Simulation summary

Q: What does hybrid DFT (HSE06) give for zuktamrurite (FeP2)?
A: The theoretical least direct gap is 2.05 eV.